Calculated properties

- HfZrO4 (P21/m), under biaxial strain of +2.4% in the (010) plane: PBE unit cell dimension a 5.373 Å, unit-cell edge length b 3.542 Å, c lattice constant 7.389 Å, D_calc 7.881 g/cm³, average nearest-neighbor distance ⟨dNN⟩ 2.064 Å, shortest Hf–X distance (X in the first shell) 2.056 Å
- CoIrGeSi (Pmn21): LDA average DOS within approximately ±0.2 eV of the Fermi level 0.654 states/eV per atom
- ScCuCo2S4 (P4/mmm): PBEsol theoretical band gap 0.00 eV
- CdBe4SSe4 (Imm2): PBEsol theoretical band gap 2.22 eV